Calculated properties

Calculations on Mn_Ga-P_N in wurtzite GaN [No. 186] (charge 0, spin 2, about C3v symmetry, nucleus: Ga with 4 N at 1.94 to 2.01 Å, 4.65 Å from the atom with the most spin) with DD-PBE0 on HSE06 geometries (remark: the isotropic part lacks core polarization) yield a Fermi contact term for ⁶⁹Ga of 3.90 MHz and an axial hyperfine coupling constant b of ⁶⁹Ga (with A∥ = a + 2b) of 0.28 MHz.
With PBEsol on HSE06 geometries, we obtain for Cl_O-Li_Ga in beta-Ga2O3 [No. 12] (charge +1, spin 1, on the Ga site with 4 O at a mean 1.84 Å and the O site with 3 Ga at a mean 1.91 Å, about Cs symmetry, nucleus: Ga with 4 O at 1.83 to 1.86 Å, 3.19 Å from the atom with the most spin, mean of 2 alike) (remark: the isotropic part lacks core polarization) a Fermi contact term for ⁶⁹Ga of -13.2 MHz and an axial hyperfine coupling constant b of ⁶⁹Ga (with A∥ = a + 2b) of 0.41 MHz.